Calculations on LaYCl6 [P-6] with PET-OMAD-S+D3(BJ) (machine-learned potential) yield a highest zone-centre vibration of the computed cell of 256.2 cm⁻¹.